Calculated properties

crystal & symmetry & theory & result \\
\hline
(203)-oriented Os1 Pt2 Th3 surface & #62 & DFT (r2SCAN) & electron work function 3.5 eV \\
orthorhombic Mn$_3$V$_2$O$_8$ & - & DFT (r2SCAN) & shear elastic modulus 50 GPa; Young's modulus E 131 GPa \\
(10$\bar{1}$2)-oriented Pd6 Sn4 Sr1 surface & #187 & DFT-PBEsol & surface energy γ 1.1 J/m² \\
Mg4 S1 Te3 & #25 & Boltzmann equation in r2SCAN & r2SCAN BTE coherent share of κ$_{lat}$ at 300 K 0.74 %; lattice thermal conductivity anisotropy ratio κ$_{max}$/κ$_{min}$ at 300 K (BTE, r2SCAN) 1.34; lattice thermal conductivity along the least conductive direction at 300 K (BTE, r2SCAN) 7.62 W/(m·K); average frequency-normalised phonon broadening at 300 K at the r2SCAN level 0.9 %; average κ$_L$ at 300 K (BTE, r2SCAN) 8.55 W/(m·K) \\